Calculations on NaBe₄As₃ (#166) with DFT (PBEsol) yield an energy of formation of -0.19 eV/atom.
With rVV10, we obtain for NiGa2O4 (P-3m1) a net moment of 0.28 μB/atom.
With DFT (PBEsol), we obtain for ZnSbP (P1) a highest zone-centre vibration of the computed cell of 409.2 cm⁻¹.
With DFT (PBEsol), we obtain for Cs₂FeF₅ (#123) a net moment of 0.00 μB/atom.
Calculations on Hf₂ZrVN₄ (#187) with DFT (PBEsol) yield a density of states within about 0.2 eV of the Fermi level of 0.539 states/eV per atom, a shear modulus (Hill average) of 139.7 GPa, a Young's modulus (Hill average) of 358.9 GPa, an elastic constant C11 of 492.8 GPa, an elastic constant C12 of 153.8 GPa and an elastic constant C13 of 167.3 GPa.
With DFT (r2SCAN), we obtain for Ga₃AlSeTe₂S₃ (#8) a volume of 26.1 Å³/atom.
Calculations on Ni₇Hg (#225) with DFT (r2SCAN) yield an energy of formation of 0.18 eV/atom.
Calculations on Cu₃TaSe₂STe (#8) with r²SCAN+D3(BJ) yield a mean electronic relative permittivity of 6.883 and a long-wavelength refractive index (mean over directions) of 2.623.
Calculations on CaRh₂Ge₂ (#139) with DFT (r2SCAN) yield a density of states within about 0.2 eV of the Fermi level of 0.290 states/eV per atom, a Drude plasma energy (mean over directions) of 4.334 eV, a Drude plasma energy (in the basal plane) of 3.814 eV, a Drude plasma energy (along c) of 5.220 eV, a resistivity times mean free path, ρλ (mean over directions) of 18.76 10⁻¹⁶ Ω m² and a resistivity times mean free path, ρλ (in the basal plane) of 21.94 10⁻¹⁶ Ω m².
Calculations on PbRuTeO6 (P312) (+2% biaxial strain in the (0001) plane, other dimensions held) with hybrid DFT (HSE06) yield a calculated band gap of 1.82 eV.
With r²SCAN+SOC, we obtain for HfMn₂Pt₉ (#164) a density of states within about 0.4 eV of the Fermi level of 0.636 states/eV per atom, a largest spin moment on one atom of 4.073 μB and a largest orbital moment on one atom, in size of 0.013 μB.
Measurements on MgTe (zincblende, F-43m) find a band gap of 3.4 eV (direct, low temperature). Calculations on MgTe (P42/mnm) with PBEsol+D3(BJ) yield a calculated smallest direct gap of 2.353 eV.
With DFT-LDA, we obtain for NbMo₃S₂Se₆ (#156) a density of states within about 0.4 eV of the Fermi level of 0.233 states/eV per atom.
With DFT (r2SCAN), we obtain for W₂Nb₂GeSi₇ (#99) a density of states within about 0.4 eV of the Fermi level of 0.234 states/eV per atom.
With MS-B86bl, we obtain for AgSn₂ (#225) (+1.6% equibiaxial strain in (111)) a volume of 25.2 Å³/atom.
With DFT (PBEsol), we obtain for Rh₂CuV (#225) (remark: without LO-TO splitting) a top optical phonon of 237 cm-1.